Calculated properties

crystal & case & theory & remark & mean nearest-neighbor distance of Nb [Å] & shortest nearest-neighbor distance of Nb [Å] & longest nearest-neighbor distance of Nb [Å] & displacement of Nb from the lattice site [Å] & magnetic moment per dopant [μB] & mean nearest-neighbor distance of the replaced atom in the undoped host [Å] \\
\hline
MgZnO2 (Pmc21) with Nb on 6.25% of the Zn sites (1.3×10²¹ cm⁻³) & ordered alloy, periodic array of neutral dopants, at the undoped r2SCAN lattice, site symmetry m & DFT (r2SCAN) & not checked against measurements & 2.066 & 2.026 & 2.185 & 0.33 & 2.02 & 1.982 \\